At the HSE06 level, GaAl₂InBP₅ [Cm, no. 8] (remark: doubtful: it includes the strain energy of another functional's geometry) shows an alloy formation enthalpy from the R3m parent compounds InGa₃BP₅ and InAl₃BP₅ of 2.657 meV/atom.